Simulation summary

DFT (r2SCAN) predicts that Ta2Co in I4/mcm has a D(E) averaged from about 0.4 eV below to about 0.4 eV above EF of 0.871 states/eV per atom.

HISS predicts that Lu_U in C15 uranium dialuminide (1 in 8) (remark: doubtful: the cells may be in different spin or electronic states, so their differences needn't come from the stated change) has a D(E) averaged from about 0.4 eV below to about 0.4 eV above EF of 0.459 states/eV per atom, a spin polarisation near the Fermi level of 8.95 %, a cell spin magnetic moment of 19.24 μB and a max. atomic spin moment ms of 2.672 μB.